r2SCAN run on CaAg2Sn [P4/mmm] finished: average volume per atom = 22.2 Å^3/atom
BLYP run on BaSr₂Zn [#123] finished: average volume per atom = 45.8 Å^3/atom
HSE06 run on HfIn5 [Cmmm] finished: average volume per atom = 23.7 Å^3/atom
PBEsol run on AuLaO₂ [#194] finished: average volume per atom = 15.4 Å^3/atom